Computed values

compound	space group	system	theory	calculated E_gap [eV]
beta-MoSi₂(0001) surface	P6₂22	6.6 Å thick film	r2SCAN	0.00
Hf1 N3 Zr2(001) surface	Immm	4.8 Å thick film	optB86b-vdW	0.00